Calculated properties

| compound | system | theory | remark | result |
|---|---|---|---|---|
| bare (110) facet of RuAl | etch step CHF3(g) → CHF2 (on 2 Ru) + F (on 1 Al and 1 Ru) (CHF3 breaking its C-F bond), surface unit cell of 1.00 nm² | RPBE//r2SCAN+rVV10 | not checked against measurements; its electronic state is in doubt; r2SCAN+rVV10's magnetism here may be an artefact | adsorption energy before reaction (negative if bound) 0.11 eV; product energy with respect to the separated reactants -0.15 eV |
| clean Ge(001)-2×1 | reaction SiH2Cl2(g) → SiHCl2* + H* (dissociative adsorption) at neighbouring atoms of two dimers in one row (bare Ge and bare Ge), 2.56 nm² cell | rev-vdW-DF2//r2SCAN+rVV10 | not checked against measurements | adsorption energy before reaction (negative if bound) -0.43 eV; E_rxn (product vs. separated reactants) -1.14 eV |
| Si(100)-(2×1), with one H on each dimer atom | reaction Si-H* + Hf(OMe)4 → Si-Hf(OMe)3* + MeOH (ligand exchange on a hydrogen-ended surface), 1.18 nm² cell | HSE06-D3(BJ)//r2SCAN+rVV10 | not checked against measurements | adsorption energy before reaction (negative if bound) -0.59 eV; reaction energy with both reactants and products at infinite separation 0.48 eV; reaction energy ΔE, separated reactants → adsorbed products (before desorption) -0.27 eV; ΔE_des of the gaseous product 0.74 eV |
| α-cristobalite SiO2(101) with 4.9 single silanols per nm² | reaction Mg-O-H* + Hf(NMe2)4 → Mg-O-Hf(NMe2)3* + HNMe2 (next cycle's ligand exchange; following O-H* + MgCp2 → O-Mg(C5H5)* + CpH and then O-Mg(C5H5)* + H2O → O-Mg(OH)* + CpH; the grafted Mg is bonded to two O and one OH of the surface), 1.63 nm² cell | HSE06-D3(BJ)//r2SCAN+rVV10 | not checked against measurements; other bonds change too; the reference surface relaxed to a lower form | adsorption energy before reaction (negative if bound) -1.83 eV |
| bare Rh(111) | reaction N2H4 → NHNH2* + H* (dissociative adsorption), 0.99 nm² cell | r2SCAN+rVV10 | not checked against measurements; r2SCAN+rVV10's magnetism here may be an artefact | adsorption energy before reaction (negative if bound) -1.72 eV; E_rxn (product vs. separated reactants) -1.68 eV; reaction energy relative to the separated reactants, product at the best site found -2.19 eV |
| amorphous Si3N4 with 4.3 NH2 and 4.3 NH per nm² | reaction NH2* + aniline → NHPh* + NH3 (surface group's replacement), 1.16 nm² surface cell | HSE06-D3(BJ)//r2SCAN+rVV10 | not checked against measurements; one patch of a glass that a learned potential made | reactant adsorption energy (negative if bound) -0.99 eV; energy of the separated products relative to the separated reactants for the best site identified -0.55 eV |
| hydroxylated α-Al2O3(0001) with 15.3 bridging OH/nm² | reaction O-H* + ZrCp(NMe2)3 → O-Zr(C5H5)(NMe2)2* + HNMe2 (first ligand exchange), surface cell area 1.37 nm² | RPBE//r2SCAN+rVV10 | not checked against measurements | adsorption energy before reaction (negative if bound) 0.78 eV; reaction energy with both reactants and products at infinite separation 0.82 eV; ΔE_rxn from the separated reactants to the separated products, at the most favourable site found 0.82 eV; reaction energy ΔE, separated reactants → adsorbed products (before desorption) 2.21 eV |
| Si(001)-2x1:Cl | reaction SiH4(g) + Cl* → H* + SiH3Cl(g) (exchange with a surface group; the two bonds swap partners) at a surface Ge atom next to Ge, surface cell area 2.36 nm² | ωB97M-V//r2SCAN+rVV10 | not checked against measurements | adsorption energy before reaction (negative if bound) -0.16 eV |